Simulation summary

With MACE-MPA-0 (machine-learned potential), we obtain for monoclinic Sr₂BiNbO₆ (space group C2/m) a lowest q = 0 optical phonon frequency ν_opt (minus sign if imaginary) of -51.15 1/cm. Calculations on tetragonal LuTi₂Ga₄ (space group I4/mmm) (under uniaxial strain of +1.2% in the [001] direction) with HSE yield a lowest q = 0 optical phonon frequency ν_opt (minus sign if imaginary) of 76.41 1/cm. With PET-OMAD-S (machine-learned potential), we obtain for tetragonal TiCu₂Sb (space group P4/mmm) a lowest q = 0 optical phonon frequency ν_opt (minus sign if imaginary) of 85.79 1/cm. With MACE-MPA-0 (machine-learned potential), we obtain for tetragonal KGaGeS₄ (space group I-4) a lowest q = 0 optical phonon frequency ν_opt (minus sign if imaginary) of 70.98 1/cm.